Calculated properties

compound & system & functional & remark & Ru–O bond length [Å] & minimum Ru–Ru bond length [Å] & largest bonded Ru–Ru distance [Å] & d(Ru–Pt_ads) [Å] \\
\hline
(2×2)-O/Ru(0001) (0.25 ML, hcp hollow) & surface Ru atom (bonded to O and 9 Ru, and to Pt of the adsorbate; 1.1 Å below the adsorbate-free surface's top heavy atom; one of 2 alike) beside the adsorbed product of the step Pt(MeCp)Me3 → Pt(MeCp)Me2* + Me*, surface concentration Γ = 0.99 nm⁻² & r2SCAN+rVV10 & the product may have lower forms & 2.02 & 2.54 & 2.87 & 2.79 \\